DFT results

P6/mmm TaB2(0001) on I-42d ZnSnP2(110) by r²SCAN+rVV10 with HSE06 band edges (remark: this method failed a lab check: a barrier's change between two metals on one substrate) -> electron barrier 0.91 eV, hole barrier 0.80 eV
AuSn(0001) (P63/mmc) with a Rh(110) (Fm-3m) overlayer by r²SCAN+rVV10 -> work of separation 3.54 J/m², shortest distance across 2.54 Å, contact potential 0.19 eV
ZnF2(100) (rutile structure) with a Ru(0001) overlayer by r²SCAN+rVV10 with HSE06 band edges -> electron barrier 2.17 eV
RuO2(110) (P42/mnm)/RuSb2(010) (Pnnm) by r²SCAN+rVV10 with HSE06 band edges (remark: this method failed a lab check: a barrier's change between two metals on one substrate) -> electron barrier -0.12 eV, hole barrier 0.64 eV
Os(10-10) (P63/mmc)/NbBO4(110) (I41/amd) by r²SCAN+rVV10 with HSE06 band edges (remark: this method failed a lab check: a barrier's change between two metals on one substrate) -> electron barrier 0.49 eV, hole barrier 3.81 eV
Ta3Au/AlN(000-1) by r²SCAN with HSE06 band edges (remark: this method failed its lab check) -> electron barrier 1.87 eV, hole barrier 3.74 eV
GeS(100) (Pnma) with a SmRh(111) (Pm-3m) overlayer by r²SCAN+rVV10 -> shortest distance across 2.40 Å, interface dipole -0.34 eV
a-Hf0.8Ti0.2O2/GaN heterojunction by r²SCAN (remark: a learned potential made the glass) -> insulator density 7.805 g/cm³, insulator's optical permittivity 4.188
BaMoO3(110) (Pm-3m)/InGaP2(100) (P-4m2) [zincblende (110)] by r²SCAN+rVV10 with HSE06 band edges (remark: this method failed a lab check: a barrier's change between two metals on one substrate) -> electron barrier 0.74 eV, hole barrier 1.04 eV
a-BO1.09N0.27/MoS2 monolayer heterojunction by r²SCAN with hybrid band edges (remark: a learned potential made the glass; this method failed its lab check) -> electron barrier 3.092 eV, hole barrier 3.188 eV
Ca4As2O(001) (I4/mmm)/Li2AgSb(110) (F-43m) stack by r²SCAN+rVV10 with HSE06 band edges -> valence offset (film less substrate) -1.56 eV, conduction offset (film less substrate) -0.37 eV
MgTiO3(10−14) (ilmenite structure) with an Al(001) overlayer by r²SCAN+rVV10 -> spacing 1.11 Å
TiSe on 6H-SiC(0001) by r²SCAN with HSE06 band edges (remark: this method failed its lab check) -> electron barrier 0.22 eV, hole barrier 2.69 eV
R-3m Pt3Te4(0001) on C2/m MnPS3(001) by r²SCAN+rVV10 with HSE06 band edges (remark: this method failed a lab check: a barrier's change between two metals on one substrate) -> electron barrier 0.94 eV, hole barrier 2.05 eV
CoGa(110) (Pm-3m)/AlGa3N4(010) (Cm) [wurtzite (11-20)] by r²SCAN+rVV10 with HSE06 band edges (remark: this method failed a lab check: a barrier's change between two metals on one substrate) -> electron barrier 1.64 eV, hole barrier 2.09 eV
Co2Si(101) (Pnma)/HfSe3(001) (P21/m) by r²SCAN+rVV10 with HSE06 band edges (remark: this method failed a lab check: a barrier's change between two metals on one substrate) -> electron barrier 0.06 eV, hole barrier 0.77 eV